First-principles data

As2Ga2In2PSb (Pm, monoclinic)
functional: HSE06
remark: doubtful: it includes the strain energy of another functional's geometry
excess enthalpy over a mechanical mixture of Pm Ga4PAs2Sb and Pm In4PAs2Sb: 20.19 meV atom⁻¹